r2SCAN+D3(BJ) run on ZrTiSe2Te2, Br_Te (site 4 of 4) in a sheet, 1 of 12 replaced (remark: doubtful) finished: work function Φ = 4.98 eV
DFT-PBEsol run on ordered Ba2Si0.5Ge0.5 (R-3m, rhombohedral), (11-20) surface, 8.3-Å-thick slab finished: work function Φ = 2.54 eV